Computed values

- corundum-type In2O3 (space group R-3c): r2SCAN volumetric mass density 7.230 g/cc, mean nearest-neighbor separation 2.130 Å, a-axis lattice constant 5.508 Å, c-axis length 14.56 Å, shortest In nearest-neighbor distance 2.130 Å [measured: density 7.311 g/cm³ (hexagonal), a = 5.487, c = 14.51 Å (α, corundum)]
- HfSiO4 (space group Cmmm): LDA volumetric mass density 7.555 g/cc, mean nearest-neighbor separation 1.836 Å, a-axis lattice constant 6.294 Å, length of lattice vector b 6.456 Å, c-axis length 2.927 Å, average distance from the Hf site to its 6 nearest neighbors 2.037 Å [measured: HfSiO4 (hafnon, zircon type, I41/amd): density 6.976 g/cm³ (from X-ray cell)]
- Al3Zn (space group Pm-3m): PBEsol volumetric mass density 3.848 g/cc, mean nearest-neighbor separation 2.816 Å, a-axis lattice constant 3.982 Å, average distance from the Al site to its 12 nearest neighbors 2.816 Å
- CoPdSi4 (space group P4/mmm): PBEsol volumetric mass density 5.465 g/cc, mean nearest-neighbor separation 2.344 Å, a-axis lattice constant 3.808 Å, c-axis length 5.819 Å, average distance from the Pd site to its 8 nearest neighbors 2.481 Å